Calculated properties

Q: What does CCSD(T)//PBE0-D3(BJ) give for the gas-phase reaction Si(OEt)4 + NH3 → Si(NH2)(OEt)3 + EtOH (remark: not checked against measurements)?
A: The molar enthalpy of reaction, Δ_rH_m, at 298 K is 53.8 kJ mol⁻¹.

Q: What does DFT-LDA give for Ca/O co-substituted wurtzite AlN (8.33% of cation sites Ca, 8.33% of anion sites O) (stress-free, Al₄₄Ca₄N₄₄O₄ SQS supercell, one configuration) (remark: not checked against measurements)?
A: The a-axis lattice parameter is 3.141 Å and the c lattice parameter is 4.964 Å.

Q: What does a collision-limit estimate on ωB97M(2)//PBE0-D3(BJ) give for the gas-phase reaction YCl2(OtBu) → YCl2 + OtBu (remark: not checked against measurements)?
A: The upper-bound log10 k(p→∞) at 200 °C, with k in s⁻¹ is -36.7, the upper-bound log10 k(p→∞) at 300 °C, with k in s⁻¹ is -27.1 and the upper-bound log10 k(p→∞) at 400 °C, with k in s⁻¹ is -20.3.

Task: estimate the B2GP-PLYP-D3(BJ)//ωB97X-D3(BJ) result for the gas-phase dissociative electron attachment e⁻ + RuCl2Br2 → RuCl2Br⁻ + Br (remark: not checked against measurements).
Answer: 0 K thermochemical threshold energy -1.37 eV

Task: estimate the r2SCAN meta-GGA result for an interstitial O atom at the asymmetric 53° (12 -10 -2 3)/(-4 -6 10 13) GB in hcp Ru (site no. 135 of 161 in order of increasing energy from a machine-learning potential, 0.77 solutes per nm²) (remark: may depend on the cell's size).
Answer: minimum O–Ru separation 1.89 Å, Bader partial charge on the O solute -0.98 e and O solute Voronoi volume 9.9 Å3

Q: What does detailed balance with unit sticking on r2SCAN+rVV10//rev-vdW-DF2 give for N₂ on the (111) surface of iridium (remark: the same calculation in rev-vdW-DF2 missed its lab check on binding energies)?
A: The log10(k_d/s⁻¹) for desorption at 200 °C is 8.0, the log10(k_d/s⁻¹) for desorption at 300 °C is 9.3 and the log10(k_d/s⁻¹) for desorption at 400 °C is 10.1.

Task: estimate the HSE06 on r2SCAN geometries result for an In atom (bonded to 6 O; 3.80 Å from the defect) at an O vacancy (charge +2; the missing O was bonded to 4 In; nearest metals In at 2.1 Å, In at 2.2 Å, In at 2.4 Å, In at 2.8 Å and Zn at 3.0 Å) in amorphous In-Zn oxide (In:Zn = 1:2) (remark: such values missed their lab check, which had only other elements; a learned potential made the glass; includes a lasting rearrangement of the glass).
Answer: nuclear quadrupole interaction constant C_Q(¹¹⁵In) 246 MHz

Task: estimate the r2SCAN meta-GGA result for CoSi2 (Fm-3m) (fluorite-type structure, under a constant hydrostatic pressure of 4 GPa, in tension along [100], other stresses relaxed, stress and strain counted from the hydrostatic state) (remark: not checked against measurements; run without spin, though a magnetic state lies lower at the highest stress; in r2SCAN an instability sets in before the peak).
Answer: ideal tensile strength σ_ideal at the first Cauchy stress maximum 47.0 GPa and engineering strain at the peak of the tensile stress–strain curve 57.5 %

Q: What does r2SCAN meta-GGA give for a V_O-F_O pair in baddeleyite-type HfO₂ (in the most stable geometry along its diffusion pathway) (remark: a rival form or path lies close; not checked against measurements)?
A: The defect relaxation volume in charge state +1 at E_F = E_VBM is -2.0 Å3 and the V_rel (q = +1, E_F = CBM) is -1.2 Å3.

Q: What does transition-state theory on r2SCAN-D4//PBE0-D3(BJ) give for the gas-phase reaction BCl2(NEtMe) → BCl2(NHMe) + C2H4 (remark: not checked against measurements)?
A: The log10(k∞/s⁻¹) at 200 °C is -21.5, the log10(k∞/s⁻¹) at 300 °C is -15.3 and the log10(k∞/s⁻¹) at 400 °C is -10.9.

Task: estimate the PBE0-D3(BJ)//ωB97X-D3(BJ) result for the gas-phase reaction MoO2Br2 + SiH(OSiH3)3 → Mo(OSi(OSiH3)3)(OH)Br2 (second reactant: a molecular model of a hydride; surface modeled: silica) (remark: not checked against measurements; the new group bends back onto the metal, which a surface may not allow).
Answer: H(products) − H(reactants) at 298 K -140.9 kJ mol⁻¹

Task: estimate the HSE06 hybrid DFT result for In-Ga-Zn-O in the amorphous phase, cation composition In:Ga:Zn = 2:1:3 (remark: a learned potential made the glass; this method's gaps are too narrow, to judge by measurements; larger cells give narrower gaps).
Answer: theoretical E_g with tail states 2.19 eV

Q: What does LAK on r2SCAN geometries give for an O atom (bonded to 2 In and 2 Zn; 2.79 Å from the defect) at an O vacancy holding two H (charge +2; as one H on metal and a hydroxyl; the missing O was bonded to 2 In and 2 Zn; nearest metals Zn at 1.8 Å, Zn at 2.3 Å, In at 2.5 Å, In at 2.6 Å and Zn at 2.8 Å) in amorphous ternary oxide containing indium and zinc in a mole ratio of 1 to 3 (remark: such values missed their lab check; a learned potential made the glass)?
A: The C_Q (e²qQ/h) of ¹⁷O is -1.39 MHz.

Task: estimate the scalar-relativistic PBE0 result for a two-atom system of uncharged Se and Tl in free space (lowest electronic state found, relative to the separated-atom limit) (remark: not checked against measurements).
Answer: interatomic potential energy U(r) at r = 0.8 Å 612.1 eV, interatomic potential energy U(r) at r = 0.9 Å 375.8 eV and interatomic potential energy U(r) at r = 1 Å 232.9 eV

Task: estimate the GGA-PBEsol result for wurtzite AlN with Mg on 8.33% of the cation sites and Hf on 8.33% of the cation sites ((0001) film at -2% biaxial strain, one quasi-random Al40Mg4Hf4N48 cell) (remark: the same calculation in r2SCAN+rVV10 missed its lab check).
Answer: thickness-extensional coupling factor squared, k_t² 6.9 %

Q: What does RPBE ΔSCF on r2SCAN+rVV10 geometries give for a surface Mo atom (bonded to 10 Mo, and to O of the adsorbate; level with the adsorbate-free surface's top heavy atom; one of 2 alike) beside intact adsorbed hexafluoroacetylacetone (enol) on bare Mo(110) (coverage 0.89 per nm²) (remark: its lab check passed, but had no case like this)?
A: The Mo 3d5/2 core-level binding energy (CLBE, Fermi-level reference, aligned to one measured peak) is 227.72 eV and the Mo 3d5/2 binding energy shift relative to the substrate peak is -0.18 eV.